Calculated properties

Q: What does r²SCAN give for LiMgF3 (space group Cmcm, no. 63)?
A: The formation energy is -3.49 eV/atom.

Task: estimate the r²SCAN+rVV10 result for Sr3Ge2N2 (space group P2_1/m, no. 11).
Answer: formation energy -0.85 eV/atom

Q: What does HSE06 give for TlAlF4 (space group I4/mcm, no. 140)?
A: The formation energy is -3.12 eV/atom.

Q: What does r²SCAN+rVV10 give for K3Pd2AuH7 (space group P2/m, no. 10)?
A: The formation energy is -0.27 eV/atom.

Q: What does rev-vdW-DF2 give for KMgRhF6 (space group F-43m, no. 216) (spin-unpolarized)?
A: The formation energy is -2.59 eV/atom.

Q: What does HSE06 give for Li3Sc6Pt4Sb7 (space group R3, no. 146)?
A: The formation energy is -1.07 eV/atom.

Q: What does r²SCAN give for LiCaCl3 (space group C2/m, no. 12)?
A: The formation energy is -2.45 eV/atom.

Task: estimate the r²SCAN+rVV10 result for Sc2NCl (space group P63/mmc).
Answer: formation energy -1.95 eV/atom